DFT results

1. Ta4Pd [Fmmm, no. 69]: rev-vdW-DF2 average DOS within approximately ±0.2 eV of the Fermi level 1.033 states/eV per atom
2. Hf2NiAsP [P6_3/mmc, no. 194]: DFT-LDA average DOS within approximately ±0.2 eV of the Fermi level 0.217 states/eV per atom
3. ZrIrP(10-10) [P-62m, no. 189], 5.5 Å thick layer: rev-vdW-DF2 average DOS within approximately ±0.2 eV of the Fermi level 0.767 states/eV per atom
4. La2NBi [P4/nmm, no. 129]: GGA-PBEsol average DOS within approximately ±0.2 eV of the Fermi level 0.140 states/eV per atom
5. Sc4Pt2AgZn(11-20) [R-3m, no. 166], 11.6 Å thick layer: optPBE-vdW average DOS within approximately ±0.2 eV of the Fermi level 0.765 states/eV per atom
6. Au3Cu [Pmmm, no. 47]: DFT-LDA average DOS within approximately ±0.2 eV of the Fermi level 0.284 states/eV per atom, Fermi velocity averaged over the Fermi surface 10.42 10⁵ m/s
7. HfAsP(100) [P4/nmm, no. 129], 14.3 Å thick layer: HSE average DOS within approximately ±0.2 eV of the Fermi level 0.223 states/eV per atom
8. Sc3IrO(10-10) [R-3c, no. 167], 3.5 Å thick layer: r²SCAN average DOS within approximately ±0.2 eV of the Fermi level 0.686 states/eV per atom
9. MgZrCo2(110) [Fm-3m, no. 225], 8.6 Å thick layer: r²SCAN+rVV10 average DOS within approximately ±0.2 eV of the Fermi level 0.677 states/eV per atom
10. Ag5Al3, (100) film, about 9 Å thick ({103} on the underlying tetragonal axes), with Au for the outermost Ag: DFT-LDA average DOS within approximately ±0.2 eV of the Fermi level 0.327 states/eV per atom
11. Ba2PtSi(11-20) [R3m, no. 160], 8.6 Å thick layer: GGA-PBEsol average DOS within approximately ±0.2 eV of the Fermi level 1.080 states/eV per atom
12. RuRhAl2 [Fm-3m, no. 225]: DFT-LDA average DOS within approximately ±0.2 eV of the Fermi level 0.304 states/eV per atom, Fermi velocity averaged over the Fermi surface 7.781 10⁵ m/s